{"compound": "amorphous InGaZnO4 (a-InGaZnO4)", "system": "11 O atoms (those within 4 Å of the defect) at an O vacancy holding one H (charge +1; as H on metal; the missing O was bonded to 1 In, 1 Ga and 1 Zn; nearest metals Ga at 1.8 Å, Zn at 2.1 Å, In at 2.4 Å, Zn at 3.0 Å and Ga at 3.5 Å)", "method": "r²SCAN", "remark": "not checked against measurements; a learned potential made the glass; includes a lasting rearrangement of the glass; without the cell's charged background, about 0.2 eV higher per unit of positive charge", "mean initial-state O 1s core-level shift (CLS) in binding energy vs. the same atoms without the defect [eV]": 0.15}